freestanding polar orthorhombic (Pmn2_1) HfO₂ (011) slab with 5 cation layers, indexed on a 3.4 × 5.1 × 3.8 Å cell, bare, faces named by its polarization as cut by r2SCAN+rVV10 (remark: not checked against measurements) => parent bulk phase energy with the monoclinic (P21/c) bulk set to zero 109.9 meV per cation
free-standing ZrO₂ slab (parent phase: tetragonal P42/nmc, orientation: (112), cation layers: 8), indexed on a 3.6 × 3.6 × 5.2 Å cell, with 1 × (O replaced by NH) on each face per 37 Å² cell by HSE06 on r2SCAN+rVV10 geometries (remark: not checked against measurements) => parent bulk phase energy with the monoclinic (P21/c) bulk set to zero 95.3 meV per cation
polar o-phase (Pca21) Hf₀.₅Zr₀.₅O₂ (111) film with 5 layers of metal ions and vacuum on both sides, polar axis c, Hf and Zr in alternate planes, bare by LDA on r2SCAN+rVV10 geometries (remark: not checked against measurements) => parent bulk phase energy with the monoclinic (P21/c) bulk set to zero 43.3 meV per cation, ΔE_vac (P+ surface minus P− surface) -1.74 eV